Computed values

Sr₂Zn₅Ge₃ (Ibam)
functional: r2SCAN
n(Zn 3d) per atom summed over filled states: 10
centroid of the occupied Zn 3d PDOS (EF = 0): -7.66 eV
n(Ge 4s) per atom summed over filled states: 1.7
centroid of the occupied Ge 4s PDOS (EF = 0): -8.67 eV
n(Ge 4p) per atom summed over filled states: 4.0
centroid of the occupied Ge 4p PDOS (EF = 0): -2.80 eV

Mg8IrZn2 (Imm2)
functional: r2SCAN
n(Ir 5d) per atom summed over filled states: 8.8
centroid of the occupied Ir 5d PDOS (EF = 0): -2.20 eV
n(Zn 3d) per atom summed over filled states: 10
centroid of the occupied Zn 3d PDOS (EF = 0): -7.54 eV